Calculated properties

wurtz-stannite Cu2MgSiSe4 by r²SCAN -> mass per unit volume 4.68 g/cm^3, signed distance to the hull of all other phases (positive above) 14 meV atom⁻¹, energy of cohesion 3.68 eV atom⁻¹ [measured: density = 4.676 g/cm³ (orthorhombic, single crystal, calculated from X-ray cell)]
MnNiAs [Pnma, #62] by r²SCAN -> mass per unit volume 7.53 g/cm^3, signed distance to the hull of all other phases (positive above) 17 meV atom⁻¹, energy of cohesion 3.98 eV atom⁻¹, density of states at the Fermi energy 0.24 per eV per atom
Ti2ZnAl [P4/mmm, #123] by r²SCAN -> mass per unit volume 4.93 g/cm^3, signed distance to the hull of all other phases (positive above) 0 meV atom⁻¹, energy of cohesion 3.96 eV atom⁻¹, density of states at the Fermi energy 0.45 per eV per atom
CeMn4Al8 [I4/mmm, #139] by r²SCAN -> mass per unit volume 4.65 g/cm^3, signed distance to the hull of all other phases (positive above) 2 meV atom⁻¹, energy of cohesion 3.86 eV atom⁻¹, density of states at the Fermi energy 0.47 per eV per atom
CdSiN2 [Pna21] by r²SCAN -> mass per unit volume 5.90 g/cm^3, signed distance to the hull of all other phases (positive above) 17 meV atom⁻¹, energy of cohesion 4.56 eV atom⁻¹
Mg2IrSn [P6_3/mmc, #194] by r²SCAN -> mass per unit volume 7.79 g/cm^3, signed distance to the hull of all other phases (positive above) -93 meV atom⁻¹, energy of cohesion 3.90 eV atom⁻¹, density of states at the Fermi energy 0.37 per eV per atom
Hf2SnP [P6_3/mmc, #194] by r2SCAN+rVV10 -> mass per unit volume 10.37 g/cm^3, signed distance to the hull of all other phases (positive above) 58 meV atom⁻¹, energy of cohesion 6.02 eV atom⁻¹, density of states at the Fermi energy 0.67 per eV per atom
defect chalcopyrite HgAl2S4 by r²SCAN -> mass per unit volume 3.99 g/cm^3, signed distance to the hull of all other phases (positive above) -31 meV atom⁻¹, energy of cohesion 3.77 eV atom⁻¹ [measured: density = 4.11 g/cm³ (tetragonal, chalcopyrite type, X-ray density)]
Ca2PF [Pnma, #62] by r²SCAN -> mass per unit volume 2.61 g/cm^3, energy of cohesion 4.54 eV atom⁻¹
YCuSi [P6_3/mmc, #194] by r²SCAN -> mass per unit volume 5.37 g/cm^3, signed distance to the hull of all other phases (positive above) -66 meV atom⁻¹, energy of cohesion 4.96 eV atom⁻¹, density of states at the Fermi energy 0.41 per eV per atom
CdNbO3Cl [Pnma, #62] by r2SCAN+rVV10 -> mass per unit volume 4.88 g/cm^3, signed distance to the hull of all other phases (positive above) 85 meV atom⁻¹, energy of cohesion 5.25 eV atom⁻¹
O3-NiO2 by r2SCAN+U -> mass per unit volume 4.89 g/cm^3, signed distance to the hull of all other phases (positive above) 144 meV atom⁻¹